| Crystal | Space group | Case | Theory | Remark | Result |
|---|---|---|---|---|---|
| V2Mo2Al3 | R-3m, No. 166 | (0001) slab, d_slab = 12.3 Å | r²SCAN | - | N(E) within ~0.2 eV of EF 0.739 states/eV per atom |
| ZnAl | P4/nmm, No. 129 | (100) slab, d_slab = 7.0 Å | LDA | doubtful: it includes the strain energy of another functional's geometry | surface energy σ 1.10 J/m² |
| AgCuSnTe3 | P21/m, No. 11 | neutral tellurium-on-silver antisite (TeAg), supercell of 24 atoms | r²SCAN | - | average outward displacement of the defect's nearest neighbors 0.126 Å |
| zinc-blende magnesium selenide | F-43m, No. 216 | hafnium dopant on a magnesium site (HfMg), site fraction 1/27 | PBEsol | doubtful: the moment doesn't fit the electron count, so bands are partly filled on this k-mesh | net spin magnetization integrated over the cell 1.75 μ_B; largest single-site spin moment (m_max) 0.696 μ_B |
| Ta5As2P3 | P-6m2, No. 187 | germanium dopant on an arsenic site (GeAs), site fraction 1/6 | r²SCAN | - | cell parameter a 3.347 Å; c 16.91 Å; average of the 6 shortest interatomic distances from the doping site 2.622 Å; atomic volume change ΔΩ/Ω0 0.093 % |
| majindeite (Mg2Mo3O8) | - | cadmium dopant on a magnesium site (CdMg) (6-fold site), site fraction 1/4 | r²SCAN | doubtful: a label or description may not fit the structure that was computed | cell parameter a 5.755 Å; c 10.68 Å; average of the 6 shortest interatomic distances from the doping site 2.291 Å; atomic volume change ΔΩ/Ω0 3.345 % |
| Gd2Te3 | Pnma | (001) surface, 11.6 Å film | LDA+U | - | net magnetic moment μ 2.80 μB per atom |
| NbPt3 | P21/m | Cd substituting for Nb (site 2 of 2), 1 in 8 | HSE06 | - | N(E) within ~0.4 eV of EF 0.364 states/eV per atom |